Ni2Hf3Ge3 [Cmcm], Zr-on-Hf substitution (Zr_Hf) (9-fold site), 16.7% Zr-doped; PBEsol; density of states within about 0.4 eV of the Fermi energy: 0.544 states/eV per atom
Ba3ScTa2O9 [P-3m1], neutral Ta vacancy, 30-atom cell; PBEsol; density of states within about 0.4 eV of the Fermi energy: 0.663 states/eV per atom